First-principles data

amorphous Hf2Si2O5N2, reaction Hf-N + H2O → Hf-OH + H-N of one molecule with one Hf-N bond, at one 2.12 Å bond picked as typical, with the attacked Hf bonded to 3 O and 2 N, and the leaving N to 1 Si and 2 Hf at angles of 99° and 135° to the bond, in the product by r2SCAN+rVV10 (remark: a learned potential made the glass; other bonds change too; the attacked bond doesn't fully break) → leaving-group distance d(Hf–N_lg) at the attacked Hf 2.34 angstrom, internuclear distance r between the attacked hafnium and the oxygen of the attacking molecule 2.14 angstrom, r(O_mol···H_transferred) 3.51 angstrom, leaving N–transferred H separation 1.03 angstrom